[r²SCAN] Cu2GeTe2Se in Imm2: formation energy = -0.16 eV per atom
[r²SCAN] Ta₃GeC in Cmcm, #63: formation energy = -0.57 eV per atom
[r²SCAN] Ba₂SnIrO₆ in Fm3̄m, #225: formation energy = -2.07 eV per atom
[HSE06+D3] Cd₃Te₂S in P3m1, #156: formation energy = -0.52 eV per atom
[r²SCAN] Ti₃TaC₄ in Cmmm, #65: formation energy = -0.96 eV per atom
[HSE] sulvanite-type Cu₃TaSe₄ in P4̄3m, #215: formation energy = -0.67 eV per atom
[r2SCAN+rVV10] Sc₅Bi₂ in Cmcm, #63: formation energy = -0.56 eV per atom
[r²SCAN] YMg2Pd5 in I4/mmm: formation energy = -0.78 eV per atom
[r2SCAN0] thortveitite-type Sc2Ge2O7 in C2/m: formation energy = -2.83 eV per atom
[r²SCAN] Hf₂MoAl₃ in Cmcm, #63: formation energy = -0.46 eV per atom
[r²SCAN] BaCu₉Ge₄ in I4/mcm, #140: formation energy = -0.16 eV per atom
[optB86b-vdW] YAlC in Cmcm, #63: formation energy = -0.51 eV per atom
[r²SCAN] InGa₂S₄ in Fd3̄m, #227: formation energy = -0.59 eV per atom
[r²SCAN] Fe₃Co₇ in P4/mmm, #123: formation energy = -0.13 eV per atom
[r²SCAN] Heusler ScPt₂Al: formation energy = -1.19 eV per atom
[r2SCAN+U] γ-Ca₂SiO₄ in Pnma, #62: formation energy = -3.41 eV per atom [experimental value: formation enthalpy -554 kcal/mol (γ, 298 K)]